Compound  Space group  Method  E_form [eV per atom]
trigonal Sn₃Pb₃S₄Se₂  P3m1, No. 156  DFT (r2SCAN)  -0.55
Sr3ZnN2O  P4/mmm  DFT (LDA)  -1.65
WZrGe2  P-6m2  optB88-vdW  -0.06
rhombohedral Al₂In₃AsSb₄  R3m, No. 160  r2SCAN+SOC  -0.28